At the optPBE-vdW level, PtAu₂Zn₃ (P4/mmm) shows a density of electronic states g(E) within roughly 0.2 eV on either side of the Fermi level of 0.314 states/eV per atom.
At the DFT-r2SCAN level, Au₃TlTiS₄ (P4̄3m) shows a formation energy from the elements of -0.51 eV/atom.
According to r²SCAN+rVV10, B₃N₂P (R32) has a lattice parameter along the a axis of 4.433 Å, a lattice parameter c of 26.44 Å, a ρ of 2.024 g/cm3 and a ⟨dNN⟩ of 1.529 Å.
At the HISS level, germanium disulphide (GeS₂) (I4̄2d) (remark: without LO-TO splitting) shows a highest optical phonon frequency at Γ of 430 cm-1.
At the MACE-MPA-0 (machine-learned potential) level, Sc₄Au₃Al (R3̄m) (at 3 GPa) (remark: without LO-TO splitting) shows a highest optical phonon frequency at Γ of 259 cm-1.
At the PET-OMat-S+D3(BJ) (machine-learned potential) level, chalcopyrite zinc tin diarsenide (I4̄2d) (-2.4% uniaxial strain along [001], other dimensions held) shows a lowest ω_opt(Γ) (< 0 if imaginary) of 46.85 cm-1.
At the PET-OMat-S (machine-learned potential) level, Be₃Zn₂S₅ (R3m) shows a formation energy from the elements of -0.92 eV/atom.
According to DFT-HSE06, In₂SSe₂ (Imm2) has a calculated Eg (direct) of 1.861 eV.
At the DFT-PBEsol level, SrCuAs (P6₃/mmc) shows a formation energy from the elements of -0.81 eV/atom.
According to DFT-PBEsol, ScTi5 (P-62m) has a V/N of 17.6 A^3/atom.
At the DFT-HSE06 level, Mg₃Cd₃S₅Se (P3m1) shows a calculated energy band gap of 2.75 eV.
According to LAK, magnesium metavanadate (MgV₂O₆) (C2/m) (+1.6% biaxial strain in the (001) plane, other dimensions held) (remark: doubtful: this method may have relaxed the cell to another structure than the given one) has a calculated energy band gap of 2.95 eV.
According to DFT-HSE06, Ba₂Rh (Fm3̄m) has a density of electronic states g(E) within roughly 0.2 eV on either side of the Fermi level of 0.823 states/eV per atom and an average electron speed at the Fermi level of 3.690 10⁵ m/s.
According to SevenNet-l3i5 (machine-learned potential), Cs₅AuO₂S (P4/mmm) has a V/N of 38.6 A^3/atom.
According to rMS-RPBEl, Y₂HfC₃ (I4/mmm) has a density of electronic states g(E) within roughly 0.2 eV on either side of the Fermi level of 0.610 states/eV per atom.
At the DD-r²SCANH level, cadmium carbodiimide (CdCN₂) (R3̄m) shows a calculated energy band gap of 4.55 eV.
According to EAM (force field), Ti2PtNiAl2 (P-6m2) has a lowest ω_opt(Γ) (< 0 if imaginary) of -37.51 cm-1.
According to DFT-r2SCAN, YFO (YFeO₃) (R3̄c) (on the lattice of LaFeO3) has a ⟨dNN⟩ of 2.088 Å and a ⟨d⟩ from the Y site to its 12 NNs of 2.811 Å.
According to DFT-r2SCAN, Mg₂CdHgTe₄ (P3m1) has a formation energy from the elements of -0.71 eV/atom.
According to HSE12, MoGe (Cmcm) (on the lattice of MoSi) has a calculated energy band gap of 0.00 eV.
At the DFT-PBEsol level, Zr₃Sc₃Ru₂Au₄ (I4/mmm) shows a density of electronic states g(E) within roughly 0.4 eV on either side of the Fermi level of 0.791 states/eV per atom, a G_Hill of 44.72 GPa, an aggregate Young's modulus Y (VRH) of 121.8 GPa, a stiffness matrix element C11 of 203.8 GPa, a stiffness matrix element C12 of 109.8 GPa and a stiffness matrix element C13 of 126.2 GPa.
At the DFT-r2SCAN level, SnSi₅ (P3m1) (+3% biaxial strain in the (0001) plane) shows a lattice strain perpendicular to the (0001) planes of -1.126 %.
At the DFT-PBEsol level, Na₃MoO₃F₃ (R3) (-1.5% biaxial strain in the (0001) plane) shows a calculated Eg (direct) of 4.223 eV.
At the PET-OMat-S (machine-learned potential) level, Ba2CdB2O6 (C2/m) (+3% uniaxial strain along [010]) shows a total energy per atom referenced to zero strain of 6.574 meV atom⁻¹ and a longitudinal stress in uniaxial tension (+) or compression (−) of 3.672 GPa.
According to HISS, NbIr₂Pt (P4/mmm) has a calculated energy band gap of 0.00 eV.
At the PBEsol+DMFT level, TiRh₂Zn (Fm3̄m) shows a largest long-lived d-shell local moment in the paramagnetic state of 0.053 Bohr magnetons, a largest equal-time local magnetic moment of any d shell of 1.544 Bohr magnetons and a quasiparticle mass enhancement of 1.117.
At the DFT-r2SCAN level, In5GaAs3Bi3 (P3m1) (remark: doubtful; metallic, and in good metals electrons carry most of the heat; the lattice part leaves out scattering by electrons, so may be too high) shows a directionally averaged lattice thermal conductivity κL at room temperature of 1.671 W/m·K, a phonon thermal conductivity perpendicular to the c-axis at room temperature of 2.020 W/m·K and an isotopically pure lattice thermal conductivity κ_pure at room temperature, averaged over x, y and z of 1.672 W/m·K.
At the r²SCAN+rVV10 level, Ni₃Ge (P6₃/mmc) (-1.2% uniaxial strain along [1-100]) shows a density of electronic states g(E) within roughly 0.2 eV on either side of the Fermi level of 0.670 states/eV per atom, a total energy per atom referenced to zero strain of 1.289 meV atom⁻¹ and a longitudinal stress in uniaxial tension (+) or compression (−) of -3.117 GPa.
At the DFT-r2SCAN level, A15 Nb₃Si (Pm3̄n) shows a density of electronic states g(E) within roughly 0.2 eV on either side of the Fermi level of 1.292 states/eV per atom.
At the PET-OMat-S (machine-learned potential) level, Sr₄Cd (Pm3̄m) shows a G_Hill of 6.09 GPa, an aggregate Young's modulus Y (VRH) of 15.85 GPa, a stiffness matrix element C11 of 24.66 GPa, a stiffness matrix element C12 of 7.68 GPa, a stiffness matrix element C44 of 4.86 GPa and a Hill-averaged Poisson ratio of 0.302.
At the PET-OMAD-S (machine-learned potential) level, AgAlS2 (P3m1) (+1.5% biaxial strain in the (11-20) plane) shows a total energy per atom referenced to zero strain of 3.816 meV atom⁻¹ and an average in-plane normal stress (+ tensile, − compressive) of 2.339 GPa.
At the DFT-r2SCAN level, W₂NbAl (P4₂/mmc) shows a V/N of 15.9 A^3/atom.